DFT results

According to DFT-r2SCAN, N₂ as a molecular interstitial in an amorphous InGaZnO₄ model obtained by cooling at 3 K ps⁻¹ (mean of void-adjacent sites) (remark: a learned potential made the glass; not checked against measurements; a lower hop is often missed; one hop doesn't show how mobile it is) has a lowest single-hop barrier (charge 0, N2 moves to another place) of 1.69 eV.